Calculated properties

Calculations on an O atom (bonded to 2 Ga and 1 Zn; 3.35 Å from the defect) at an O vacancy holding one H (charge +1; as H on metal; the missing O was bonded to 1 In and 3 Zn; nearest metals Zn at 1.9 Å, Zn at 1.9 Å, Zn at 2.3 Å, In at 2.4 Å and Ga at 3.6 Å) in a-InGaZnO4 (cooling rate 270 K/ps) with DFT (r2SCAN) (remark: not checked against measurements; a learned potential made the glass; without the cell's charged background, about 0.2 eV higher per unit of positive charge; with the core hole its sign may differ) yield an initial-state contribution to the O 1s binding energy shift from the average over O atoms in the defect-free film of -0.17 eV and an initial-state O 1s core-level shift (CLS) from the same atom's binding energy in the pristine structure of 0.20 eV.
Calculations on an O atom (bonded to 2 In, 1 Ga and 1 Zn; 2.84 Å from the defect) at interstitial H (charge +1; as a hydroxyl; nearest metals Zn at 2.2 Å, Ga at 2.5 Å, In at 2.7 Å, In at 2.7 Å and In at 2.7 Å) in amorphous InGaZnO_x (In/Ga/Zn molar ratio 5/1/3) with DFT (r2SCAN) (remark: not checked against measurements; a learned potential made the glass; the structure isn't a minimum in HSE06; without the cell's charged background, about 0.2 eV higher per unit of positive charge; with the core hole its sign may differ) yield an initial-state contribution to the O 1s binding energy shift from the average over O atoms in the defect-free film of 0.52 eV and an initial-state O 1s core-level shift (CLS) from the same atom's binding energy in the pristine structure of 0.10 eV.
With DFT (r2SCAN), we obtain for an O atom (bonded to 2 In and 1 Ga; 3.61 Å from the defect) at interstitial H (charge -1; as a hydroxyl; nearest metals Ga at 2.4 Å, Ga at 2.4 Å, Ga at 2.6 Å, In at 2.9 Å and In at 3.1 Å) in In-Ga-O in the amorphous phase (In:Ga at. ratio 1:1) (remark: not checked against measurements; a learned potential made the glass; it may ionize in a larger cell; metals trap two of the electrons, and in HSE06 such forms are almost never as stable as charge +1; includes a lasting rearrangement of the glass; without the cell's charged background, about 0.2 eV higher per unit of positive charge; with the core hole its sign may differ) an initial-state contribution to the O 1s binding energy shift from the average over O atoms in the defect-free film of -0.26 eV and an initial-state O 1s core-level shift (CLS) from the same atom's binding energy in the pristine structure of 0.19 eV.
Calculations on an O atom (bonded to 4 Zn; 2.91 Å from the defect) at an O vacancy holding two H (charge +2; as one H on metal and a hydroxyl; the missing O was bonded to 3 In and 1 Zn; nearest metals Zn at 2.1 Å, In at 2.1 Å, In at 2.2 Å, In at 2.7 Å and Zn at 2.8 Å) in amorphous In-Zn oxide (In:Zn = 1:3) with DFT (r2SCAN) (remark: not checked against measurements; a learned potential made the glass; without the cell's charged background, about 0.2 eV higher per unit of positive charge; with the core hole its sign may differ) yield an initial-state contribution to the O 1s binding energy shift from the average over O atoms in the defect-free film of 0.20 eV and an initial-state O 1s core-level shift (CLS) from the same atom's binding energy in the pristine structure of 0.10 eV.